DFT results

Σ59 (553)[1-10] symmetric tilt grain boundary in fcc Al by r2SCAN + Landauer transport (remark: this method missed its lab check) => Sharvin-corrected specific resistance 0.370 fΩ m², average electron reflection coefficient 33.9 %, Landauer conductance per unit cross-sectional area 0.9142 ×10¹⁵ S/m²
fcc Cu(111) / 4 atomic planes of fcc Rh(111) / fcc Cu(111) junction, bottom to top, strain up to 3.9%, close-packed rows parallel, leads aligned by r2SCAN + Landauer transport (remark: this method missed its lab check on sharp joins of pure metals; an idealized interface) => Sharvin-corrected specific resistance 0.265 fΩ m², average electron reflection coefficient 22.7 %, Landauer conductance per unit cross-sectional area 0.8568 ×10¹⁵ S/m²
the Σ5 (210)[001] symmetric tilt grain boundary in fcc Cu by PBEsol + Landauer transport (remark: the same calculation in r2SCAN missed its lab check) => Sharvin-corrected specific resistance 0.140 fΩ m², average electron reflection coefficient 13.9 %, Landauer conductance per unit cross-sectional area 0.9976 ×10¹⁵ S/m²
Σ41 (338)[1-10] symmetric tilt grain boundary in bcc W by r2SCAN + Landauer transport (remark: this method missed its lab check; may not be converged) => Sharvin-corrected specific resistance 1.20 fΩ m², average electron reflection coefficient 50.6 %, Landauer conductance per unit cross-sectional area 0.4216 ×10¹⁵ S/m²
the (33-68)[1-100] symmetric tilt grain boundary in hcp Ru by LAK + Landauer transport (remark: the same calculation in r2SCAN missed its lab check) => Sharvin-corrected specific resistance 0.667 fΩ m², average electron reflection coefficient 53.6 %, Landauer conductance per unit cross-sectional area 0.8033 ×10¹⁵ S/m²
the asymmetric 51.7° grain boundary (6 -8 5)/(2 0 -1) (Σ25) in fluorite CoSi2 by LAK + Landauer transport (remark: the same calculation in r2SCAN missed its lab check on pure metals' clean boundaries; may depend on the cell's size) => Sharvin-corrected specific resistance 2.17 fΩ m², mean reflection coefficient for electrons arriving from the (6 -8 5) grain 64.1 %, mean reflection coefficient for electrons arriving from the (2 0 -1) grain 63.0 %, Landauer conductance per unit cross-sectional area 0.2928 ×10¹⁵ S/m²
bcc Mo(110) / Pnma Rh2Si(010) junction, written bottom/top, 6:1 surface unit cells matched, mismatch strain up to 2.4%, each crystal twisted by 5° from the previous one (close-packed rows) by LAK + Landauer transport (remark: the same calculation in r2SCAN missed its lab check on sharp joins of pure metals; an idealized interface) => Sharvin-corrected specific resistance 2.75 fΩ m², average reflection probability R for electrons incident from the lower Mo side 79.2 %, R̄ (incident from the upper Rh2Si) 51.0 %, Landauer conductance per unit cross-sectional area 0.2363 ×10¹⁵ S/m²
interface between two L1_2-Al3Sc(111) slabs with 3.5 interfacial C atoms per nm², written bottom/top, close-packed rows ∥, the two leads aligned with each other by LAK + Landauer transport (remark: the same calculation in r2SCAN missed its lab check on sharp joins of pure metals; an idealized interface; a lower structure may exist) => Sharvin-corrected specific resistance 1.14 fΩ m², average electron reflection coefficient 38.1 %, Landauer conductance per unit cross-sectional area 0.3340 ×10¹⁵ S/m²
the fcc Cu(111) / Pmmn Cu3Al(100) junction, listed from the bottom up, matched at 4:1 surface cells, strained by up to 1.1%, close-packed rows parallel by PBEsol + Landauer transport (remark: the same calculation in r2SCAN missed its lab check on sharp joins of pure metals; an idealized interface) => Sharvin-corrected specific resistance 0.265 fΩ m², average reflection probability R for electrons incident from the lower Cu side 23.7 %, R̄ (incident from the upper Cu3Al) 21.0 %, Landauer conductance per unit cross-sectional area 0.8429 ×10¹⁵ S/m²
the Σ5 (430)/(100)[001] asymmetric tilt grain boundary in fcc Ir by PBEsol+SOC + Landauer transport (remark: the same calculation in r2SCAN missed its lab check; may not be converged) => Sharvin-corrected specific resistance 0.771 fΩ m², mean reflection coefficient for electrons arriving from the (430) grain 60.0 %, mean reflection coefficient for electrons arriving from the (100) grain 59.6 %, Landauer conductance per unit cross-sectional area 0.7760 ×10¹⁵ S/m²
the rock-salt TiN(001) / fcc Ir(111) junction, listed from the bottom up, matched at 11:16 surface cells, strained by up to 1.8%, each crystal's close-packed rows turned from the last one's by 4° by r2SCAN + Landauer transport (remark: this method missed its lab check on sharp joins of pure metals; an idealized interface; a lower structure may exist) => Sharvin-corrected specific resistance 3.20 fΩ m², average electron reflection probability R from the lower TiN side 77.2 %, 1 − T̄ for electrons incident from the upper Ir (T̄ = mean transmission probability) 86.6 %, Landauer conductance per unit cross-sectional area 0.2560 ×10¹⁵ S/m²
(101)[010] symmetric tilt grain boundary in C11b WSi2 by PBEsol + Landauer transport (remark: the same calculation in r2SCAN missed its lab check on pure metals' clean boundaries; sensitive to the cell, as the crystal has few channels) => Sharvin-corrected specific resistance 3.13 fΩ m², average electron reflection coefficient 32.8 %, Landauer conductance per unit cross-sectional area 0.1047 ×10¹⁵ S/m²
Σ43 (335)[1-10] symmetric tilt grain boundary in fcc Rh by PBEsol + Landauer transport (remark: the same calculation in r2SCAN missed its lab check; a lower structure may exist) => Sharvin-corrected specific resistance 0.424 fΩ m², average electron reflection coefficient 48.9 %, Landauer conductance per unit cross-sectional area 1.155 ×10¹⁵ S/m²
Σ77 (645)[11-2] symmetric tilt grain boundary in CsCl-type RhAl by r2SCAN + Landauer transport (remark: this method missed its lab check on pure metals' clean boundaries; may not be converged) => Sharvin-corrected specific resistance 3.04 fΩ m², average electron reflection coefficient 56.1 %, Landauer conductance per unit cross-sectional area 0.1845 ×10¹⁵ S/m²
Σ97 (978)[11-2] symmetric tilt grain boundary in bcc Mo by LAK + Landauer transport (remark: the same calculation in r2SCAN missed its lab check) => Sharvin-corrected specific resistance 0.823 fΩ m², average electron reflection coefficient 48.8 %, Landauer conductance per unit cross-sectional area 0.5937 ×10¹⁵ S/m²
the Σ3 (55-1)/(117)[1-10] asymmetric tilt grain boundary in rock-salt HfN by PBEsol+SOC + Landauer transport (remark: the same calculation in r2SCAN missed its lab check on pure metals' clean boundaries) => Sharvin-corrected specific resistance 1.79 fΩ m², mean reflection coefficient for electrons arriving from the (55-1) grain 67.4 %, mean reflection coefficient for electrons arriving from the (117) grain 64.9 %, Landauer conductance per unit cross-sectional area 0.3691 ×10¹⁵ S/m²